DFT results

| Compound | Symmetry | Case | Theory | Mean atomic volume [A^3/atom] |
|---|---|---|---|---|
| TaHfN₂ | P6₃/mmc, #194 | non-spin-polarized | DFT-r2SCAN | 11.1 |